compound  symmetry  method  remark  bulk modulus [GPa]
ZnScGaO4  Imma  GGA-PBE  -  154
HgS₄Se₄Zn₇  Pm  Stillinger-Weber (force field)  -  79
AsBr₂KSn₂  P-6m2  GGA-PBE  -  27
ordered Si₀.₂₅Ge₀.₇₅  P-4m2  GGA-PBE  -  67
Ti-Nb-Al compound Ti₂NbAl₃  P-3m1  MACE-MPA-0 (machine-learned potential)  -  123
sodium bismuth zirconium oxide NaBiZr₂O₆  C2/m  GGA-PBE  -  47
CN₃Sc₄  Pm-3m  MACE-MPA-0 (machine-learned potential)  -  171
titanium niobium indium carbide TiNbInC  P-6m2  GGA-PBE  -  146
Sc2TiSiO7  Cm  GGA-PBEsol  -  147
As₄HfMg₂Si  I-4  SevenNet-l3i5 (machine-learned potential)  -  53
Ru-Rh-Co-Al compound Ru₄RhCoAl₆  P4mm  MACE-MPA-0 (machine-learned potential)  -  199
Au-Cu-Sn compound AuCuSn₂  Imm2  MACE-MPA-0 (machine-learned potential)  -  71
AsLi₉Sb₂  Cmcm  MACE-MPA-0 (machine-learned potential)  -  33
Co-Ni-Cu compound Co₄NiCu  Cm  EAM (force field)  -  172
PbSi2N4  R3m  GFN1-xTB (tight binding)  -  158
HfS₂Te₂Zr  P3m1  PBE+D3(BJ)  -  33
ordered AlSb₀.₅As₀.₅  P-4m2  MACE-MPA-0 (machine-learned potential)  -  60
GeHfO₈TiZr  P2  MACE-MPA-0 (machine-learned potential)  -  168
Fe-Pd-Ni compound FePdNi  Imm2  EAM (force field)  -  156
Nb3CN2  Immm  PET-OMat-S (machine-learned potential)  -  277
ordered AlP₀.₂As₀.₈  Imm2  PET-MAD-S 1.6 (machine-learned potential)  -  70
Co3Ni  P4/mmm  GGA-PBEsol  -  238
ordered In₀.₆Ga₀.₄P  I-4m2  GFN1-xTB (tight binding)  -  72
magnesium zinc cadmium oxide Mg₉Zn₂CdO₁₂  C2/m  MACE-MPA-0 (machine-learned potential)  -  149
zirconium tungsten oxide ZrW₃O₈  P1  PET-OMat-S (machine-learned potential)  doubtful: it relaxed to a cell whose proportions differ from the given one's by over 8%  216
BaCa₃Cl₄F₄  I4mm  r2SCAN meta-GGA  -  49
W-Mo compound W₅Mo₂  C2/m  EAM (force field)  -  293
ordered CdSe₀.₇₅S₀.₂₅  P-43m  PBE+D4  -  51
lanthanum indium scandium oxide La₂InScO₆  R3  SevenNet-0 (machine-learned potential)  -  114
In3Sb3SeS8  Cm  MACE-MPA-0+D3(BJ) (machine-learned potential)  -  41
ordered Ga₀.₇₅Al₀.₂₅Sb  Cm  GGA-PBE  -  45
tungsten molybdenum silicide W₂MoSi₆  C222  DFT-LDA  -  236